{"compound": "h-BN", "system": "Vac_B defect, at the measured lattice, charge 0, spin 1/2, about C2v symmetry, nucleus: B with 3 N at 1.44 to 1.45 Å, 3.72 Å from the atom with the most spin, mean of 2 alike", "method": "HSE", "remark": "may be spin-contaminated", "CQ(¹¹B) [MHz]": 3.70, "asymmetry parameter η": 0.03, "net unpaired spin inside the atomic Voronoi polyhedron [electrons]": 0.007, "integrated s spin density inside the atomic PAW sphere [electrons]": 0.002, "site-projected net spin of p character (PAW sphere) [electrons]": 0.005}